{"formula": "V2KIO8", "sg": "C2/m", "xc": "r2SCAN", "mean net atomic charge of K from Bader analysis [e]": 0.91, "mean net atomic charge of V from Bader analysis [e]": 2.25, "mean net atomic charge of I from Bader analysis [e]": 2.82, "mean net atomic charge of O from Bader analysis [e]": -1.03}
{"formula": "SnHgCu2Te2S2", "sg": "C2", "xc": "r²SCAN+rVV10", "mean net atomic charge of Cu from Bader analysis [e]": 0.40, "mean net atomic charge of Hg from Bader analysis [e]": 0.33, "mean net atomic charge of Sn from Bader analysis [e]": 1.10, "mean net atomic charge of Te from Bader analysis [e]": -0.32, "mean net atomic charge of S from Bader analysis [e]": -0.80}
{"formula": "WK3F7", "sg": "Cm", "xc": "r²SCAN+U", "mean net atomic charge of K from Bader analysis [e]": 0.91, "mean net atomic charge of W from Bader analysis [e]": 2.72, "mean net atomic charge of F from Bader analysis [e]": -0.78}
{"formula": "Sc3La5", "sg": "Cmmm", "xc": "r2SCAN", "mean net atomic charge of La from Bader analysis [e]": 0.00, "mean net atomic charge of Sc from Bader analysis [e]": 0.00}